Computed values

[HISS] W4Mn [I4/m], (100) surface, 6.9 Å film: computed band gap Eg = 0.00 eV
[PBEsol+DMFT] orthorhombic MnNiGe [Pnma], (010) surface, 5.4 Å film: computed band gap Eg = 0.00 eV
[HSE06] Mg2ScSn3 (010) surface [#65], 21.4 Å slab: computed band gap Eg = 0.00 eV
[rSCAN] BrCl5Rb2Ti [#107]: computed band gap Eg = 2.25 eV
[PBEsol+DMFT] Al3Ni2PdZr3 [#189]: computed band gap Eg = 0.00 eV
[HSE06] O2RbSc [#122]: computed band gap Eg = 4.99 eV
[HISS] sodium tetrathiotantalate (100) surface [#121], 12.3 Å slab: computed band gap Eg = 3.38 eV
[HSE06] AsTeY2 [#12]: computed band gap Eg = 0.00 eV